{"formula": "initially clean monoclinic HfO2(-111) with 6.9 HF per nm² adsorbed", "case": "lateral cell area of 1.31 nm²", "xc": "RPBE//r2SCAN+rVV10", "remark": "a rebuilt layer, which a real surface needn't reach", "shift of the vacuum level from the unmodified surface (against the potential deep in the slab) [eV]": 0.44}
{"formula": "the reaction N(CH3)2* + HI* → HN(CH3)2* + I* on Mo(110)", "xc": "harmonic transition-state theory on r2SCAN+rVV10//rev-vdW-DF2", "remark": "the same calculation in rev-vdW-DF2 missed its lab check on barriers; probably too high; no saddle, as the path falls straight to the products", "log10 of the forward rate constant in s⁻¹ (200 °C, per site at unit coverages)": 7.2, "log10 of the forward rate constant in s⁻¹ (300 °C, per site at unit coverages)": 8.3, "log10 of the forward rate constant in s⁻¹ (400 °C, per site at unit coverages)": 9.1, "log10 of the backward rate constant in s⁻¹ (300 °C, per site at unit coverages)": -6.0}
{"formula": "O_Se defect in freestanding single-layer 2H-WSe2 at −2% biaxial strain", "xc": "r2SCAN+rVV10", "remark": "a lower bound, as the guest's own compounds aren't counted; not checked against measurements", "formation energy when neutral (W-rich, with O from O2 gas) [eV]": -2.91, "formation energy when neutral (Se-rich, with O from O2 gas) [eV]": -2.11}
{"formula": "native oxide of Co metal (wurtzite CoO(0001) model, 5.7 bridging OH groups per nm²)", "case": "reaction Ru(tmm)(CO)3 → Ru(tmm)(CO)2* + CO (Ru(tmm)(CO)3 = tricarbonyl(trimethylenemethane)ruthenium), 1.40 nm² slab cell, gas phase at 10 Pa", "xc": "transition-state theory on r2SCAN+rVV10", "remark": "this method missed its lab check on sticking probabilities; a lower path may exist", "log10 of the prefactor of the reaction from the adsorbed state in s⁻¹ (250 °C)": 12.6, "log10 of the rate constant of the reaction from the adsorbed state in s⁻¹ (250 °C)": -0.4}
{"formula": "polar orthorhombic (Pca21) Hf0.25Zr0.75O2 with Ba on 6.25% of the cation sites and compensating vacancies on 3.12% of the O sites", "case": "stress-free, one quasi-random Zr23Hf7Ba2O62 cell", "xc": "HSE06", "mean static permittivity (at fixed strain)": 25.4, "static permittivity along the long axis a (at fixed strain)": 23.2, "static permittivity along b (at fixed strain)": 25.0, "static permittivity along the polar axis c (at fixed strain)": 28.0}
{"formula": "gaseous Ge(GeH3)Cl3", "case": "name: trichloro(germyl)germane", "xc": "ωB97M-V//ωB97X-D3(BJ)", "vertical ionization energy [eV]": 10.57}
{"formula": "Ru(CH3CH)Cp(CO)2 adsorbed on Ru(10-11)", "xc": "rev-vdW-DF2", "remark": "some starts fell apart, so it may be short-lived", "net Bader charge on the adsorbate [e]": -0.94, "work function change on adsorption (one adsorbate per 1.59 nm²) [eV]": -0.40, "highest harmonic wavenumber of the adsorbate [cm-1]": 3105}
{"formula": "α-aluminum oxide", "case": "complex of N substituting for O and N substituting for O, charge -1, spin 1/2, about C1 symmetry, nucleus: Al with 2 N at 1.84 to 1.99 Å and 4 O at 1.87 to 2.09 Å, 1.99 Å from the atom with the most spin", "xc": "PBEsol on HSE06 geometries", "net spin on the atom (in its Voronoi cell) [electrons]": 0.003}
{"formula": "ZnInGaO4", "sg": "R3m", "case": "Cd on In's site", "xc": "HSE06", "remark": "not checked against measurements", "highest stable charge [e]": 1, "lowest stable charge [e]": -1}
{"formula": "an isolated pair of neutral Sc and Co atoms", "case": "lowest electronic state found, relative to the separate atoms", "xc": "scalar-relativistic MP2", "remark": "not checked against measurements; far from CCSD(T), as second order isn't enough", "interaction energy (1.1 Å apart) [eV]": 25.49, "interaction energy (1.2 Å apart) [eV]": 10.28, "interaction energy (1.3 Å apart) [eV]": 1.036, "interaction energy (1.4 Å apart) [eV]": -4.341, "interaction energy (1.5 Å apart) [eV]": -7.179, "interaction energy (1.6 Å apart) [eV]": -8.181}
{"formula": "gaseous FeOF2", "case": "name: difluorooxoiron", "xc": "r2SCAN-D4//ωB97X-D3(BJ)", "remark": "not checked against measurements; the double hybrid and the other functionals disagree", "adiabatic electron affinity [eV]": 3.10}
{"formula": "amorphous Ga-Zn oxide (Ga:Zn = 2:1)", "case": "Ga atom (neighbours O at 1.81, 1.83 and 1.90 Å; nearest metal Ga at 3.06 Å; 2.05 Å from the defect) with the most spin in its sphere at an O vacancy holding one H (charge 0; as H on metal; the missing O was bonded to 3 Ga; nearest metals Ga at 1.6 Å, Ga at 2.1 Å, Ga at 2.1 Å, Zn at 3.4 Å and Ga at 3.5 Å)", "xc": "HSE06 on r2SCAN geometries", "remark": "not checked against measurements; a learned potential made the glass; this method's Ga and In couplings were 30 to 70% too small in two measured radicals; the isotropic part lacks core polarization; this form is never the stable one in HSE06", "isotropic ⁶⁹Ga hyperfine coupling [MHz]": 1052, "principal ⁶⁹Ga hyperfine value (smallest in size) [MHz]": 999, "principal ⁶⁹Ga hyperfine value (middle in size) [MHz]": 1001, "principal ⁶⁹Ga hyperfine value (largest in size) [MHz]": 1156}